Simulation summary

Crystal	Symmetry	Functional	Result	lab value
Bi3Cu2Sb3O14	R-3m	r2SCAN meta-GGA	ρ 7.99 g/cm^3; energy above the convex hull of competing phases 55 meV/atom; cohesive energy of the solid 4.15 eV/atom; DOS at E$_F$ 0.09 per eV per atom	-
layered LiCoO2	R-3m	r2SCAN meta-GGA	ρ 5.12 g/cm^3; energy above the convex hull of competing phases -52 meV/atom; cohesive energy of the solid 4.75 eV/atom	density = 5.2 g/cm³ (α-NaFeO2 type, theoretical (fully dense) value)